| Crystal | Space group | System | Method | Result |
|---|---|---|---|---|
| ordered W$_{0.25}$Mo$_{0.75}$S$_{1.75}$Te$_{0.25}$ | P3m1, trigonal | - | MACE-MPA-0+D3(BJ) (machine-learned potential) | bulk elastic modulus 64 GPa |
| Zn$_6$AlSn | R-3m, rhombohedral | - | PET-OMAD-S (machine-learned potential) | E$_{form}$ 0.11 eV per atom |
| γ-TiCu | - | uniaxial strain ∥ [110]: +1.5%, transverse dimensions constant | EAM (force field) | strain-induced change in total energy 1.903 meV per atom; σ (uniaxial, tension positive) 2.660 GPa |
| calcite-type InBO3 | R-3c | - | RPBE+U | directionally averaged hole effective mass (harmonic mean) 1.582 m₀ |